NiAl(110)/CaWO₄(112) (scheelite structure) / r²SCAN+rVV10 with HSE06 band edges / electron barrier height: 1.17 eV
Pna21 BeSiN2(010) on Pm-3m Ca3BiN(110) / r²SCAN+rVV10 / ideal work of separation (W_sep): 0.89 J/m² / d_min (film–substrate): 2.42 Å / interface dipole barrier: 2.21 eV
Fm-3m PaAs(100) on Cmc21 SrBi2Ta2O9(100) / r²SCAN+rVV10 (remark: this method failed a lab check: work of separation) / ideal work of separation (W_sep): 2.64 J/m²
CdTe/Hg₀.₀₆₂₅Zn₀.₀₆₂₅Cd₀.₈₇₅Te heterojunction grown on CdTe(001) / HSE06+SOC / conduction band offset ΔEc (positive if lower in CdTe): -0.079 eV / valence band offset ΔEv (positive if lower in Hg₀.₀₆₂₅Zn₀.₀₆₂₅Cd₀.₈₇₅Te): -0.050 eV / calculated bandgap of CdTe: 1.266 eV / calculated bandgap of Hg₀.₀₆₂₅Zn₀.₀₆₂₅Cd₀.₈₇₅Te: 1.137 eV
interface between crystalline Ti₃MoN₄ and a-HfO₂ / r²SCAN with HSE06 band edges (remark: a learned potential made the glass; doubtful) / hole barrier height: 4.153 eV
F-43m BeS(110) on Pnma LaScO3(001) / r²SCAN+rVV10 with HSE06 band edges / valence band offset ΔEv (positive if lower in LaScO₃): 2.42 eV / conduction band offset ΔEc (positive if lower in LaScO₃): 0.66 eV
ZrRu(100) on top of AlInN₂(010) [wurtzite (10-10)] / r²SCAN+rVV10 (remark: this method failed a lab check: work of separation) / ideal work of separation (W_sep): 3.13 J/m²
Bi₂O₂Te(112) on a tetragonal ZrO₂(001) substrate / r²SCAN+rVV10 with HSE06 band edges / valence band offset ΔEv (positive if lower in ZrO₂): 3.77 eV
P42/nmc HfO2(100), distorted by relaxation, on P42/mnm RuO2(100) / r²SCAN+rVV10 (remark: an idealized interface; this method failed its lab check) / frozen-ion inverse interfacial capacitance: 2.7 m²/F / ΔEOT (frozen ions): 0.9 Å
ZnS0.3125Se0.6875/GaAs0.6875P0.3125 on GaAs(110) / HSE06+SOC / valence band offset ΔEv (positive if lower in GaAs₀.₆₈₇₅P₀.₃₁₂₅): -0.958 eV / calculated bandgap of ZnS₀.₃₁₂₅Se₀.₆₈₇₅: 2.379 eV / calculated bandgap of GaAs₀.₆₈₇₅P₀.₃₁₂₅: 1.505 eV
hexagonal NbN(101̄0) on top of AlN(101̄0) / r²SCAN+rVV10 / d_min (film–substrate): 1.54 Å / interface dipole barrier: 0.64 eV
P4/nmm CuMnAs(001) on I-42d CuAlTe2(001) / r²SCAN+rVV10 with HSE06 band edges (remark: this method failed a lab check: a barrier's change between two metals on one substrate) / electron barrier height: 1.76 eV / hole barrier height: 0.35 eV